Calculated properties

Within HSEsol, Ga$_2$Be$_6$Cd$_{27}$S$_{35}$ (P1) is found to have a net moment of 0.0 μB/atom.

Within r²SCAN, Al$_8$IrNi$_8$Si$_2$ (R3m) is found to have a volume of 12 Å³/atom.

Cu$_2$BaSi (Pmmn) was studied in r²SCAN, where its calculated band gap equals 0.0 eV.

V$_3$In$_2$MgAgO$_{12}$ (C2/c) was studied in GGA-PBEsol, where its density equals 4.57 g/cm³ and its energy above competing phases equals 9 meV/atom.

Within r²SCAN, MgZr3N (Pm-3m) is found to have an energy of formation of -0.8 eV/atom.

Within r²SCAN, PtK$_3$O$_4$ (C2/m) is found to have a mass that the first step gives off as O2 of 2.1 %.

Ba4Cu5Ag (R3m) was studied in r²SCAN, where its density equals 5.39 g/cm³, its energy above competing phases equals 35 meV/atom, its cohesive energy equals 3.09 eV/atom and its states at Fermi level equals 0.54 per eV per atom.

The (010) surface of Ca2Y2HfSi3O13 (P-1) was studied in r²SCAN+rVV10, where its semilocal ionisation energy equals 6.36 eV and its semilocal electron affinity equals 0.67 eV.

AlSc$_2$FeO$_6$ (R3) was studied in HSE (remark: the magnetic order is undecided), where its largest atomic moment equals 4.01 μB and its magnetisation equals 0.56 T.

Sc$_2$BiYS$_6$ (R3) was studied in r²SCAN, where its volume equals 23 Å³/atom.

La17GdO24Cl6 (P1) was studied in r²SCAN (remark: the magnetic order is undecided), where its net moment equals 0.1 μB/atom.

RuZn$_2$La$_3$Sr$_3$O$_{12}$ (Cm) was studied in r²SCAN, where its largest atomic moment equals 1.53 μB, its magnetisation equals 0.00 T and its lead of parallel spins over the best other order equals -9 meV per magnetic atom.

Within r²SCAN, the ZrThO$_4$ (111) surface (P2/c) is found to have a surface energy of 1.2 J/m2.

Within r²SCAN, interstitial He in Ru3Ge4As3 (Im-3m) (remark: in a cell of 20 atoms) is found to have a binding energy of one added He atom of -1.25 eV and a volume that one added He atom takes up of 2.5 Å³.

Within r²SCAN, the Re$_2$Nb$_3$Sb$_2$ (001) surface (I4/mmm) is found to have a work function of 4.6 eV.

Cu$_9$Sr$_9$KP$_9$ (R3m) was studied in r²SCAN+rVV10 (remark: the magnetic order is undecided), where its largest atomic moment equals 0.06 μB, its magnetisation equals 0.01 T and its size of the spin polarisation at Fermi level equals 10 %.

MoAs$_2$Te$_2$ (P3m1) was studied in r²SCAN+rVV10, where its density equals 6.44 g/cm³, its energy above competing phases equals 9 meV/atom and its cohesive energy equals 3.60 eV/atom.

Ti$_5$C$_4$N (Cmcm) was studied in r²SCAN, where its shear modulus equals 209 GPa and its Young's modulus equals 500 GPa.

The point defect $\mathrm{H_{i}}$ in Al$_2$HgF$_6$ (Fd-3m) was studied in the study of a defect (r²SCAN+rVV10, against HSE06's band edges), where its defect's formation energy in mid-gap, under the growth that favours it equals 2.43 eV.

HgCa$_8$Ge$_{15}$O$_{40}$ (P1) was studied in r²SCANh, where its calculated band gap equals 1.1 eV.

Within r²SCAN, the Be$_2$LiBO$_4$ (100) surface (Pmn2$_1$) is found to have a surface energy of 1.2 J/m2.

TcSn$_2$Zr$_{12}$SiO$_{32}$ (Fmm2) was studied in r²SCAN (remark: the magnetic order is undecided), where its net moment equals 0.1 μB/atom.

the Sn$_3$NiCo$_2$ (001) surface (Cmmm) (slab: large) was studied in r²SCAN, where its adsorption energy of H by r2SCAN equals -0.83 eV, its adsorption energy of Cl by r2SCAN equals -1.42 eV and its adsorption energy of H less that of Cl by r2SCAN equals 0.59 eV.

NiCo$_2$ (Immm) was studied in r²SCAN, where its volume equals 11 Å³/atom.